Computed values

| Compound | Symmetry | System | Method | Result |
|---|---|---|---|---|
| magnesium cadmium zinc sulfide MgCdZn4S6 | Cm | - | mBJ | computed lowest direct band-gap energy E_dir 3.631 eV |
| cesium rubidium silver arsenide CsRbAgAs | P21/m | - | HSE06 hybrid DFT | computed lowest direct band-gap energy E_dir 1.666 eV; hole eff. mass (directional harmonic avg.) 1.755 m_0 |
| Sc3SbIn2F14 | Imm2 | at 20 GPa | r2SCAN meta-GGA | computed lowest direct band-gap energy E_dir 3.549 eV |
| BaInCuTe2Se | Cmc21 | - | HSE06 hybrid DFT | computed lowest direct band-gap energy E_dir 0.286 eV |